orthorhombic Sr3Al3Ge2 (space group #63)
functional: DFT (r2SCAN)
absorption cross section per particle volume (C_abs/V) for a small sphere immersed in water, 400 to 700 nm: 15 μm²/μm³
absorption cross section per particle volume (C_abs/V) for a small sphere immersed in water, 700 to 1350 nm: 5.8 μm²/μm³

trigonal Ag2ScZr2S6 (space group #162)
functional: DFT (r2SCAN)
absorption cross section per particle volume (C_abs/V) for a small sphere immersed in water, 400 to 700 nm: 8.7 μm²/μm³
absorption cross section per particle volume (C_abs/V) for a small sphere immersed in water, 700 to 1350 nm: 1.9 μm²/μm³

Y4SiSbSe2 (space group P2/m)
functional: r2SCAN+rVV10
absorption cross section per particle volume (C_abs/V) for a small sphere immersed in water, 400 to 700 nm: 15 μm²/μm³
absorption cross section per particle volume (C_abs/V) for a small sphere immersed in water, 700 to 1350 nm: 7.7 μm²/μm³

Y2AuGa (space group P4/mmm)
functional: DFT (r2SCAN)
absorption cross section per particle volume (C_abs/V) for a small sphere immersed in water, 400 to 700 nm: 19 μm²/μm³
absorption cross section per particle volume (C_abs/V) for a small sphere immersed in water, 700 to 1350 nm: 5.0 μm²/μm³